Calculated properties

Q: What does HSEsol give for triclinic C$_6$H$_{12}$Se$_2$ (P$\bar{1}$, #2)?
A: The calculated E$_g$ is 2.69 eV.